Computed values

- Si–C bond-breaking reaction of SiF3-CH2Si(OH)3 (a cluster modeling SiC or SiCO) with HF2⁻ in water, 1 M etchant, 3 more waters treated explicitly, associative channel: ωB97M-V/C-PCM//B3LYP-D4 (remark: this method missed its lab check) ΔG‡(25 °C, largest rise from reactants or any earlier minimum) 109.5 kJ mol⁻¹, log10(k_Eyring/s⁻¹) per bond at 25 °C with 1 mol/L etchant -6.4
- corundum-type gallium(III) oxide, S_{O} center, defect charge q = 0, orientation-averaged: HSE06 (partly with r2SCAN force constants) + T-matrix and Boltzmann transport (remark: the same calculation in r2SCAN missed its lab check) lattice heat conductivity for 1 × 10¹⁷ defects per cubic centimetre at 300 K 14.7 W/mK, k_L (300 K, defect conc. 1e18 cm⁻³) 14.7 W/mK, phonon contribution to the thermal conductivity at 300 K with 1 × 10¹⁹ defects per cm³ 14.5 W/mK, lattice thermal conductivity at 300 K for a defect concentration of 1 × 10²⁰ cm⁻³ 13.2 W/mK, lattice thermal conductivity κ_L (300 K, 1e21 defects/cm³) 8.61 W/mK
- reaction Ti(CH3)Cp2* → TiCp2* + CH3* on N/Ti-terminated TiN(100): rev-vdW-DF2 (remark: the barrier may be far too high, as the path may not begin at the reactant's lowest pose) Ti-C separation at the saddle point for the dissociating bond 3.80 angstrom, abs(ν_imag) at the TS, rigid slab 190 cm-1, net Bader charge of the adsorbate at the transition state -0.33 e, ΔE_ZPE‡ for the forward reaction 0.05 eV
- amorphous In-Ga-Zn oxide (In:Ga:Zn = 4:1:1), In atom (bonded to 5 O; to 6 O without the defect; 2.37 Å from the defect) at an O vacancy (charge +2; the missing O was bonded to 3 In; nearest metals In at 2.3 Å, In at 2.4 Å, In at 2.8 Å, In at 3.6 Å and In at 3.6 Å): LAK on r2SCAN geometries (remark: such values missed their lab check, which had only other elements; a learned potential made the glass; includes a lasting rearrangement of the glass; the sign means little, as η is near 1) ¹¹⁵In nuclear quadrupole coupling constant (C_Q) 185 MHz
- orthorhombic HfO2 (hafnia) (space group Pca21, No. 29), Ta_{Hf} center, charge -1, spin 1, about C1 symmetry, nucleus: Hf with 7 O at 2.05 to 2.23 Å, 3.42 Å from the atom with the most spin, mean of 2 alike: r2SCAN on HSE06 geometries (remark: the electron may be partly the host's own) local spin population from Voronoi analysis 0.015 electrons
- isolated Mn adatom at the A-type step (square microfacet) of Pt(111): transition-state theory on r2SCAN+rVV10 with PBEsol's prefactor (remark: this method missed its lab check on barriers; the slab's magnetism may be an artefact) intralayer hop rate per path on the terrace, 25 °C 4.5e+09 s⁻¹, intralayer hop rate per path on the terrace, 100 °C 1.6e+10 s⁻¹, intralayer hop rate per path on the terrace, 250 °C 6.8e+10 s⁻¹
- ZnTe (space group F-43m), Sb on Zn's site, net spin 0 μB at charge +1 and 1 μB at charge 0: HISS (remark: such values missed their lab check) classical (Franck-Condon) emission energy for radiative electron capture at charge +1 0.35 eV, vertical optical transition energy for electron ionization at q = 0 1.87 eV, photon energy of vertical emission on hole capture at charge 0, if radiative 0.76 eV, optical ionization energy (vertical) for hole detrapping from charge +1 2.28 eV
- otherwise clean AlN(10-10), reaction C2H5* + H* → C2H6(g) (recombinative desorption) at two top atoms that face each other across a trough (Al-C2H5 and N-H), slab area 1.23 nm² per cell: HSE06-D3(BJ)//r2SCAN+rVV10 (remark: its k-points omit Γ, so the gap may be too wide) calculated gap between the highest occupied and lowest unoccupied levels of the reacted thin slab (surface states included, any gaseous product removed) 4.17 eV, highest occupied level of the slab relative to the vacuum level after the reaction and removal of any gaseous product -6.33 eV, vacuum-referenced LUMO level of the slab after the step and desorption of any gaseous product -2.16 eV
- amorphous In-Ga mixed oxide with a molar In-to-Ga ratio of 3:1, O atom (bonded to 4 In; 3.93 Å from the defect) at interstitial H (charge +1; as a hydroxyl; nearest metals Ga at 2.4 Å, In at 2.6 Å, In at 2.7 Å, In at 2.9 Å and In at 3.1 Å): LAK on r2SCAN geometries (remark: such values missed their lab check; a learned potential made the glass) oxygen-17 quadrupolar coupling C_Q 2.74 MHz
- adsorbate-free rutile-type SnO2(110), ligand transfer O* + NbF5 → O-NbF4* + F*, which hands F to a top Sn atom (originally bonded to 5 O), 1.29 nm^2 surface supercell: ωB97M-V//r2SCAN+rVV10 (remark: not checked against measurements; sensitive to the slab's thickness; the ligand ends on another atom) reaction energy relative to the separated reactants -3.13 eV
- cubic SrTiO3 (space group Pm-3m), interstitial K, in the growth that favours it most, with chemical potentials relative to the elements of 0 eV for K: r2SCAN with HSE06 band edges (remark: a lower state may be missing; not checked against measurements) formation energy (charge +1, Fermi level at VBM) 2.67 eV, energy of defect formation with the Fermi level at the gap centre 4.33 eV
- OH⁻ attack, with N(CH3)4⁺ present, on the Si-O bond of the BSG cluster Si(OH)3-OB(OH)2 in water, microsolvated by 3 additional H2O, c(preassociated etchant) = 1 mol/L, associative path: PBE0-D3(BJ)/SMD//B3LYP-D4 (remark: this method missed its lab check; the change with temperature is unreliable) decadic logarithm of the Eyring–Polanyi rate per bond in s⁻¹ at 80 °C with the pre-formed etchant complex at 1 mol dm⁻³ 3.8
- the reaction HCOOH* → CHOH* + O* on Rh(111) precovered with 3.0 PF3 per nm², 1.01 nm² cell: RPBE//rev-vdW-DF2 (remark: the barrier may be too high, as the path starts above the reactants' lowest state) E_a from the adsorbed reactant 1.29 eV
- amorphous In-Ga-Zn oxide (In:Ga:Zn = 1:1:4), O atom (of a hydroxyl; neighbours Zn at 1.93 Å (which has 4 O), In at 2.22 Å (7 O); H at 0.965 Å; 0.97 Å from the defect) at interstitial H (charge -1; as a hydroxyl; nearest metals Zn at 2.5 Å, In at 2.6 Å, Zn at 2.9 Å, In at 2.9 Å and Zn at 3.4 Å): r²SCAN (remark: such values missed their lab check; a learned potential made the glass; metals trap two of the electrons, and in HSE06 such forms are almost never as stable as charge +1; includes a lasting rearrangement of the glass; the sign means little, as η is near 1) oxygen-17 quadrupolar coupling C_Q -7.30 MHz, EFG asymmetry parameter η 0.95
- CH3O(ads) on NbSi2(10-12) with Si termination and a precoverage of 15.6 Si/nm², cell cross-section 1.53 nm^2: rev-vdW-DF2 (remark: the surface itself rearranges; the layer rearranges into a lower form than its reference; an adsorbed state may be short-lived; the layer has a lower arrangement that the search missed; the layer is metastable) q_ads (Bader) -0.80 e, work function shift upon adsorption -0.28 eV, highest unscaled harmonic adsorbate frequency ω_max 3024 cm-1
- amorphous carbon-doped silicon oxide (SiCOH) with a methyl/Si molar ratio of unity (represented by Si22C22O33H66), reaction Si-CH3 + CH3OH → Si-OCH3 + CH4 of one molecule with one Si-CH3 bond, lowest among the bonds of this kind examined: r2SCAN on r2SCAN+rVV10 geometries (remark: barely checked against measurements; the glass is a bond-switching model; probably about 0.2 eV too low, to judge by coupled cluster on molecules) ΔE‡ (relative to the separated gas molecule and glass) 1.77 eV
- ZrSiO4 (space group I41/amd), F on O's site next to N on O's site, charge +1, spin 1/2, about Cs symmetry, nucleus: Si with 3 O at 1.62 to 1.63 Å and 1 N at 1.74 Å, 1.74 Å from the atom with the most spin: PBEsol on HSE06 geometries local spin population from Voronoi analysis 0.013 electrons
- orthorhombic-phase Hf0.5Zr0.5O2 layer contacted on both sides by W(001), with oxygen added at 6.0 atoms nm⁻², W atom (bonded to 1 H at 1.84 Å and 11 W at 2.67 to 3.19 Å; bonded to the added H; 3.2 Å into the electrode from the electrode's outer plane that the polarization points away from) at interstitial H (3.1 Å into the electrode from the electrode's outer plane that the polarization points away from) in a stack: r²SCAN (remark: one small model of the interface; the stack has a lower, rebuilt form) ground-state QTAIM charge of W 0.06 e
- the gas-phase dissociation CrO2Et2⁻ → Cr(O)Et2⁻ + O: ωB97M-V//ωB97X-D3(BJ) (remark: not checked against measurements; unsure, as CCSD(T) disagrees; the double hybrid and the other functionals disagree) D(0 K) 5.87 eV
- zinc-blende indium(III) phosphide (space group F-43m, No. 216), migration of the Y_{In}–V_{In} pair, path: the lowest for long-range travel, charge -3: HSE migration energy 1.81 eV
- a shorted capacitor of wurtzite AlN (0001) between NiAl(110) electrodes, 8 cation planes thick, CsCl-type NiAl strained to fit the film, abrupt single-domain model, polarized from bottom to top, with one N moved from the film's outermost layer into the electrode at the top interface, one per 42 Å², neutral cell, planes counted from the interface that the polarization points away from: r2SCAN+rVV10 (remark: not checked against measurements; the electrode is strained by up to 6.0%) mean net Bader charge on the cations of cation layer 1 2.39 e, mean net Bader charge on the cations of cation layer 2 2.40 e, mean net Bader charge on the cations of cation layer 3 2.40 e, mean net Bader charge on the cations of cation layer 4 2.40 e, mean net Bader charge on the cations of cation layer 5 2.40 e, mean net Bader charge on the cations of cation layer 6 2.40 e
- C substituting for Si at the metastable form of the coincidence interface of Si-terminated NiSi2(111) with N-terminated TiN(111), one solute atom per 0.88 nm², matched at 7:12 surface cells, rotated by 10.9°, TiN strained by -2.8% and -2.8%: RPBE (remark: the same calculation in r2SCAN missed its lab check; an idealized interface, with no sites tried inside the TiN; the clean interface may be only metastable; the conductor would break within itself first; the fracture surfaces are metastable) Δ(2γ_int) per solute atom in the Rice-Wang model, solute on the NiSi2 fracture surface (negative = embrittling) 0.42 eV
- reaction TiCpCl3* → TiCpCl2* + Cl* on Al-terminated Al3Ti(110) precovered with 2.9 CH3CH(CH2)CH3 per nm², cell cross-section 1.4 nm^2: optB88-vdW//rev-vdW-DF2 (remark: the same calculation in rev-vdW-DF2 missed its lab check on clean surfaces' barriers; the layer rearranges into a higher form than its reference, and a lower one may exist; the search may have missed a lower arrangement of the layer; any barrier to entering the layer is left out) E_TS − E(gas-phase reactant) -0.67 eV
- an O vacancy with added H near the interface of Al2O3 on Ge(001), 0.4 Å into the amorphous Al2O3 from interface 1, the upper (001) face of Ge against Al2O3: HSE (remark: one site in one model; one charge is only metastable; includes a wider rearrangement of the stack; its rebonding leaves an atom further out short of a bond; this method missed its lab check) Fermi energy relative to the Ge VBM at which charge states +1 and 0 are equally stable 1.18 eV